Simulation summary

HfPo (P4/nmm), (001) surface by r2SCAN+D4 → electron work function 3.17 eV
NaGaSnP2 (P63mc), temperature: 300 by Boltzmann equation in r2SCAN+rVV10 → average κL at 300 K (BTE, r2SCAN) 5.39 W/(m·K), smallest principal value of the lattice thermal conductivity tensor at 300 K from r²SCAN with van der Waals interactions 1.63 W/(m·K), lattice thermal conductivity anisotropy κ_max/κ_min at 300 K (dispersion-corrected r2SCAN) 4.5, mode-averaged phonon linewidth normalized by frequency at 300 K in r2SCAN with van der Waals corrections 1.6 %, fractional contribution of intermode tunnelling to κph at T = 300 K from the phonon Boltzmann equation in r2SCAN 1.43 %